{"formula": "CuIn2AsTe2 (100)", "sg": "I-4m2", "case": "8.7-Å-thick slab", "xc": "HSE06 hybrid DFT", "computed E_gap [eV]": 0.83}